DFT results

| Formula | Space group | Case | Theory | Theoretical largest spacing between adjacent energy levels near the Fermi level [eV] | Theoretical energy separation between the highest filled and lowest empty states [eV] |
|---|---|---|---|---|---|
| monoclinic ordered MgSe$_{0.4}$Te$_{0.6}$ | C2/m | - | WC | 0.493 | 0.493 |
| rhombohedral CdSc$_2$O$_4$ | R3m | - | HSE06 | 4.601 | 4.601 |
| monoclinic ordered GeS$_{0.5}$Te$_{0.5}$ | Cm | carbon on the germanium site (site 1 of 2), 1 out of 18 | HSE03 | 0.422 | 0.422 |
| hexagonal ordered In$_{0.5}$Ga$_{0.5}$S | P$\bar{6}$m2 | - | PBEsol | 0.926 | 0.926 |